Relaxed structures from a DFT study of the reaction H2O → OH* + H* (dissociative adsorption) on monolayer h-BN

They can include metastable forms, forms that only their symmetry keeps from distorting, and reference structures, such as a clean host or a free molecule. Many lattices were held, and may come from another functional. Learned potentials proposed many of the starting structures, and made any amorphous part.

A slab (25 B, 2 H, 25 N and 1 O atoms), relaxed in r2SCAN+rVV10 with the first atom held:
53
Lattice="12.5026 0 0 -6.2513 10.8276 0 0 0 17.5" pbc="T T F"
B 0 1.444 6.028
N 1.251 0.726 6.034
N 3.752 0.726 6.032
N 6.253 0.726 6.033
N 8.753 0.726 6.032
N 11.253 0.726 6.028
B 2.503 1.448 6.031
B 5.003 1.448 6.032
B 7.503 1.448 6.033
B 10.002 1.448 6.028
N 0.001 2.891 6.046
N 2.502 2.891 6.028
N 5.002 2.891 6.031
N 7.503 2.891 6.033
N 10.003 2.891 6.022
B -1.254 3.617 6.024
B 1.255 3.617 6.024
B 3.753 3.614 6.03
B 6.253 3.613 6.032
B 8.752 3.614 6.03
N -1.25 5.057 6.016
N 1.252 5.057 6.01
N 3.752 5.057 6.027
N 6.252 5.057 6.032
N 8.753 5.057 6.031
B -2.5 5.779 6.026
B 0.001 5.779 6.019
B 2.502 5.779 6.022
B 5.003 5.779 6.029
B 7.503 5.778 6.034
N -2.499 7.223 6.028
N 0.001 7.222 6.022
N 2.502 7.222 6.024
N 5.002 7.222 6.031
N 7.503 7.222 6.035
B -3.749 7.944 6.034
B -1.249 7.944 6.028
B 1.251 7.944 6.025
B 3.752 7.944 6.029
B 6.253 7.944 6.035
N -3.75 9.388 6.034
N -1.249 9.388 6.03
N 1.252 9.388 6.03
N 3.752 9.388 6.032
N 6.252 9.388 6.035
B -5 10.108 6.035
B -2.499 10.109 6.032
B 0.001 10.11 6.031
B 2.501 10.11 6.032
B 5.002 10.108 6.033
H 0.014 2.987 8.255
O -0.085 3.353 9.143
H 0.3 2.691 9.725

A slab (25 B, 2 H, 25 N and 1 O atoms), relaxed in r2SCAN+rVV10 with the first atom held:
53
Lattice="12.5026 0 0 -6.2513 10.8276 0 0 0 17.5" pbc="T T F"
B 0 1.444 6.028
N 6.255 0.771 5.728
B 7.501 1.493 5.736
N 7.503 2.937 5.741
N -1.247 9.433 5.742
N 1.254 9.433 5.724
N 3.754 9.432 5.736
B 0.003 10.155 5.729
B 2.502 10.151 5.733
N 3.752 0.774 5.81
N 8.758 0.772 5.751
B 5.002 1.495 5.772
B 9.999 1.489 5.828
N 5.005 2.936 5.779
B 6.247 3.658 5.758
B 8.743 3.663 5.787
N 6.254 5.102 5.775
N 8.755 5.102 5.79
B -2.497 5.825 5.83
B 4.997 5.82 5.814
B 7.5 5.824 5.771
N -2.497 7.266 5.784
N 0.004 7.264 5.801
N 2.503 7.268 5.772
N 5.004 7.267 5.772
N 7.504 7.268 5.77
B -3.747 7.99 5.773
B -1.242 7.987 5.772
B 1.254 7.986 5.764
B 3.75 7.983 5.753
B 6.252 7.986 5.769
N -3.749 9.435 5.785
N 6.255 9.434 5.786
B 5.002 10.143 5.782
B -4.997 10.155 5.829
B -2.497 10.16 5.775
N 1.249 0.775 5.949
N 11.255 0.766 5.858
N 10 2.939 5.863
B 3.747 3.65 5.914
N -1.246 5.097 5.949
N 3.755 5.103 5.911
B 2.492 5.821 5.908
B 2.515 1.519 5.959
B -1.293 3.68 6.032
B 0.032 5.82 5.951
N 2.523 2.933 6.079
N 1.26 5.119 6.067
N -0.058 2.902 6.44
B 1.346 3.713 6.65
H -0.23 2.801 7.456
O 1.343 3.721 8.122
H 2.144 4.098 8.493

A slab (25 B, 2 H, 25 N and 1 O atoms), relaxed in r2SCAN+rVV10 with the first atom held:
53
Lattice="12.5026 0 0 -6.2513 10.8276 0 0 0 17.5" pbc="T T F"
B 0 1.444 6.028
N 1.249 0.727 6.002
N 3.749 0.727 6.03
N 6.25 0.727 6.037
N 8.75 0.727 6.037
N 11.25 0.727 6.027
B 2.497 1.448 6.022
B 4.998 1.449 6.034
B 7.5 1.449 6.036
B 10.001 1.448 6.034
N 2.499 2.893 6.017
N 4.999 2.893 6.033
N 7.5 2.893 6.039
N 10.001 2.893 6.04
B -1.253 3.615 6.039
B 1.252 3.615 6.031
B 3.749 3.614 6.028
B 6.249 3.615 6.036
B 8.75 3.615 6.04
N -1.252 5.058 6.043
N 1.249 5.059 6.038
N 3.749 5.058 6.034
N 6.25 5.058 6.038
N 8.75 5.058 6.042
B -2.503 5.781 6.043
B -0.001 5.781 6.039
B 2.5 5.781 6.035
B 5 5.78 6.036
B 7.5 5.781 6.039
N -2.502 7.224 6.04
N -0.001 7.224 6.039
N 2.499 7.224 6.036
N 5 7.224 6.037
N 7.5 7.224 6.038
B -3.752 7.947 6.037
B -1.252 7.946 6.04
B 1.249 7.946 6.037
B 3.75 7.946 6.036
B 6.25 7.946 6.035
N -3.753 9.389 6.031
N -1.252 9.389 6.037
N 1.249 9.389 6.037
N 3.749 9.389 6.035
N 6.249 9.389 6.03
B -5.003 10.112 6.024
B -2.503 10.111 6.033
B -0.002 10.111 6.037
B 2.499 10.111 6.037
B 5 10.111 6.03
N -0.002 2.893 6.051
H 0.176 2.69 8.434
O 0.599 2.018 8.98
H 0.44 2.294 9.886

A slab (25 B, 2 H, 25 N and 1 O atoms), relaxed in r2SCAN+rVV10 with the first atom held:
53
Lattice="12.5026 0 0 -6.2513 10.8276 0 0 0 17.5" pbc="T T F"
B 0 1.444 6.028
N 1.249 0.727 6.011
N 3.749 0.727 6.026
N 6.25 0.728 6.032
N 8.751 0.728 6.033
N 11.251 0.727 6.029
B 2.499 1.45 6.021
B 4.999 1.449 6.029
B 7.5 1.449 6.032
B 10 1.448 6.033
N 2.499 2.893 6.008
N 5 2.893 6.024
N 7.501 2.893 6.031
N 10.001 2.893 6.038
B -1.254 3.617 6.037
B 1.254 3.617 6.026
B 3.749 3.615 6.02
B 6.249 3.615 6.028
B 8.749 3.615 6.035
N -1.252 5.059 6.037
N 1.249 5.059 6.025
N 3.749 5.059 6.023
N 6.25 5.059 6.027
N 8.75 5.059 6.035
B -2.503 5.781 6.037
B -0.001 5.781 6.032
B 2.5 5.781 6.026
B 5 5.78 6.026
B 7.5 5.781 6.03
N -2.502 7.224 6.036
N -0.001 7.224 6.034
N 2.499 7.224 6.03
N 5 7.224 6.028
N 7.5 7.224 6.028
B -3.752 7.947 6.032
B -1.252 7.946 6.037
B 1.249 7.946 6.033
B 3.75 7.946 6.03
B 6.25 7.946 6.028
N -3.752 9.389 6.029
N -1.252 9.39 6.035
N 1.249 9.39 6.034
N 3.749 9.389 6.031
N 6.25 9.39 6.027
B -5.002 10.112 6.025
B -2.502 10.112 6.032
B -0.002 10.112 6.035
B 2.499 10.111 6.034
B 5 10.11 6.029
N -0.001 2.893 6.055
H 0.25 2.774 8.3
O 0.795 2.512 9.052
H 0.265 2.725 9.826

A slab (25 B, 2 H, 25 N and 1 O atoms), relaxed in r2SCAN+rVV10 with the first atom held:
53
Lattice="12.5026 0 0 -6.2513 10.8276 0 0 0 17.5" pbc="T T F"
B 0 1.444 6.028
N 6.256 0.773 5.72
N 8.758 0.774 5.747
B 7.502 1.495 5.73
N 7.504 2.938 5.736
B 3.751 7.985 5.749
N -1.247 9.434 5.736
N 1.254 9.435 5.719
N 3.754 9.433 5.733
B 0.003 10.156 5.723
B 2.503 10.153 5.73
N 3.752 0.775 5.796
B 5.003 1.497 5.76
B 9.999 1.491 5.827
N 5.006 2.937 5.771
B 6.248 3.66 5.751
B 8.744 3.664 5.784
N 6.255 5.103 5.771
N 8.756 5.104 5.786
B -2.497 5.827 5.828
B 4.998 5.821 5.809
B 7.501 5.826 5.767
N -2.496 7.267 5.781
N 0.005 7.265 5.796
N 2.504 7.27 5.768
N 5.004 7.269 5.769
N 7.506 7.269 5.765
B -3.746 7.991 5.769
B -1.242 7.988 5.768
B 1.255 7.988 5.759
B 6.253 7.987 5.765
N -3.748 9.436 5.779
N 6.255 9.435 5.782
B 5.002 10.144 5.779
B -4.996 10.155 5.826
B -2.496 10.162 5.767
N 1.25 0.776 5.943
N 11.255 0.767 5.858
B 2.515 1.521 5.945
N 10.001 2.94 5.862
B 3.747 3.651 5.902
N -1.246 5.098 5.947
N 3.756 5.104 5.902
B 0.032 5.821 5.945
B 2.493 5.823 5.9
B -1.292 3.682 6.031
N 2.522 2.935 6.06
N 1.26 5.12 6.058
N -0.057 2.903 6.437
B 1.347 3.714 6.638
H -0.228 2.803 7.454
O 1.351 3.719 8.11
H 2.121 4.158 8.478
